DFT results

## monoclinic C₅H₅CuIN₃O (C2/c)
r2SCAN+rVV10 results
effective mass of electrons at an angle of 19° to the normal of the (100) plane: 4.8 m₀
electron effective mass along [010]: 18 m₀
electron effective mass in a direction tilted 19 degrees from the c axis: 43 m₀

## NaCuPaS3 (Cmcm)
r²SCAN results
electron m* (∥ a): 2.7 m₀
electron effective mass along [010]: 8.3 m₀
electron effective mass along [001]: 10 m₀

## Cs3CdCl5 (I4/mcm)
r2SCAN+rVV10 results
m_e* in the ab plane: 0.59 m₀
electron effective mass along [001]: 0.53 m₀

## tetragonal YAgMgF₆ (P4₂nm)
r²SCAN results
m_e* in the ab plane: 0.62 m₀
electron effective mass along [001]: 0.60 m₀

## monoclinic KAgHfSeS₂ (P2₁/m)
r²SCAN results
electron effective mass along [010]: 0.38 m₀
electron m* at 4° relative to the a axis: 1.4 m₀
electron effective mass along a direction 4° from the reciprocal axis c*: 12 m₀

## CrW2Se2S4 (R3m)
r2SCAN+rVV10 results
m_e* in the ab plane: 1.1 m₀

## triclinic C₁₃H₁₃F₃N₂O₂ (P1̄)
r2SCAN+rVV10 results
effective mass of electrons at an angle of 2° to the normal of the (100) plane: 32 m₀

## Ba2Cu(OH)6 (P21/c)
r²SCAN results
electron effective mass along [010]: 14 m₀
electron effective mass along a direction 3° from the reciprocal axis c*: 29 m₀

## orthorhombic Mg₂InNbN₄ (Pmn2₁)
r²SCAN results
electron m* (∥ a): 0.91 m₀
electron effective mass along [001]: 1.3 m₀
electron effective mass along [010]: 2.2 m₀

## monoclinic K₂TlUS₄ (P2/m)
r2SCAN+rVV10 results
electron effective mass along [010]: 14 m₀
electron effective mass in a direction tilted 2 degrees from the c axis: 45 m₀

## monoclinic RbBaTaO₄ (P2₁/m)
r2SCAN+rVV10 results
electron effective mass along [010]: 0.65 m₀
electron mass 24° off the [101] direction: 0.67 m₀
electron mass 15° off the [101̄] direction: 0.83 m₀

## monoclinic YSb₃O₉ (P2₁/m)
r²SCAN results
electron effective mass perpendicular to the ab plane: 0.38 m₀
electron m* (∥ a): 0.44 m₀
electron effective mass along [010]: 0.45 m₀

## Cs2SrV2O7 (C2/c)
r²SCAN results
electron effective mass in a direction tilted 16 degrees from the c axis: 3.6 m₀
effective mass of electrons at an angle of 16° to the normal of the (100) plane: 5.5 m₀
electron effective mass along [010]: 18 m₀

## Na4LiCuF8 (Cmmm)
r²SCAN results
electron effective mass along [010]: 38 m₀
electron m* (∥ a): 43 m₀

## Hg4GeS6 (Cc)
r2SCAN+rVV10 results
electron mass 3° off the [101̄] direction: 0.10 m₀
electron mass 3° off the [101] direction: 0.13 m₀
electron effective mass along [010]: 0.14 m₀

## monoclinic CsCu₃TiS₄ (P2₁/m)
r²SCAN results
electron m* (∥ a): 2.4 m₀
electron effective mass along [010]: 3.8 m₀
electron effective mass perpendicular to the ab plane: 21 m₀

## Na2CeUTe4 (P2/m)
r2SCAN+rVV10 results
electron m* at 18° relative to the a axis: 3.0 m₀
electron effective mass along [010]: 3.4 m₀
electron effective mass along a direction 18° from the reciprocal axis c*: 4.4 m₀

## orthorhombic K₅TcO₄Cl₂ (Amm2)
r²SCAN results
electron effective mass along [010]: 3.4 m₀
electron effective mass along [001]: 4.0 m₀
electron m* (∥ a): 4.8 m₀

## monoclinic NaLiRhF₅ (C2/c)
r²SCAN results
electron effective mass along [001]: 1.1 m₀
electron effective mass along [010]: 25 m₀

## triclinic Sr₈La₃Ru₃O₂₁ (P1)
r²SCAN results
electron effective mass along [010]: 9.4 m₀

## rhombohedral BaRh(BO₃)₂ (R3̄)
r²SCAN results
m_e* in the ab plane: 2.8 m₀
electron effective mass along [001]: 3.0 m₀

## LiOsF6 (R-3)
r²SCAN results
m_e* in the ab plane: 25 m₀
electron effective mass along [001]: 18 m₀

## monoclinic CdAsO₂F (P2₁/m)
r²SCAN results
effective electron mass along a*: 0.69 m₀
electron effective mass along [010]: 1.0 m₀
electron effective mass along [001]: 1.5 m₀

## orthorhombic ordered Rb₀.₅Li₀.₅PmSe₂ (Cmcm)
r2SCAN+rVV10 results
electron m* (∥ a): 0.27 m₀
electron effective mass along [010]: 0.73 m₀
electron effective mass along [001]: 1.8 m₀

## orthorhombic Ra₂HoCu₂CoO₇ (Pmmm)
r2SCAN+U results
electron effective mass along [010]: 0.26 m₀
electron m* (∥ a): 1.9 m₀
electron effective mass along [001]: 9.0 m₀

## CaMg2I6 (C2/m)
r2SCAN+rVV10 results
electron effective mass along [010]: 0.59 m₀
electron mass 17° off the [101] direction: 1.2 m₀
electron mass 8° off the [101̄] direction: 3.8 m₀

## monoclinic Cs₂HfMo₃O₁₂ (C2/c)
r²SCAN results
electron effective mass along [001]: 0.92 m₀
electron effective mass along [010]: 5.4 m₀

## RbTl(SO4)2 (R32)
r²SCAN results
m_e* in the ab plane: 1.6 m₀
electron effective mass along [001]: 2.7 m₀

## monoclinic C₆H₁₄N₈O₄S₂ (C2/c)
r2SCAN+rVV10 results
electron effective mass in a direction tilted 3 degrees from the c axis: 3.4 m₀
electron effective mass along [010]: 7.0 m₀
effective mass of electrons at an angle of 3° to the normal of the (100) plane: 18 m₀

## trigonal K₃NaCr₂Cl₉ (P3̄m1)
r2SCAN+U+rVV10 results
m_e* in the ab plane: 0.85 m₀
electron effective mass along [001]: 1.4 m₀

## tetragonal ordered SrTe₀.₅S₀.₅ (P4/mmm)
r2SCAN+rVV10 results
m_e* in the ab plane: 0.28 m₀
electron effective mass along [001]: 1.1 m₀

## Rb3PtO2 (Pnnm)
r2SCAN+rVV10 results
electron m* (∥ a): 12 m₀
electron effective mass along [001]: 19 m₀